| crystal | system | functional | remark | Bader charge of the reacting O atom at the transition state [e] | Bader charge of the reacting H atom at the transition state [e] | Bader charge of the reacting Ru atom at the transition state [e] | Bader charge of the reacting C atom at the transition state [e] |
|---|---|---|---|---|---|---|---|
| methylated a-SiO$_{2}$ slab modeling SiOCH, bearing 2.8 Si-CH$_{3}$ groups and 1.4 OH groups per nm² | reaction O-H* + Ru(cymene)(chd) → O-Ru(chd)(cymene·H)* (Ru(cymene)(chd) = (1,3-cyclohexadiene)(p-cymene)ruthenium) at a full inhibitor layer of (dimethylamino)trimethylsilane (bound by SiMe3(NMe2) + H* → SiC3H9* + C2H7N; 0.7 per nm²), 1.45 nm² supercell | r2SCAN+rVV10 | an unconfirmed saddle; one patch of a glass that a learned potential made; the slab may have a lower form | -1.44 | 0.40 | 0.79 | -0.15 |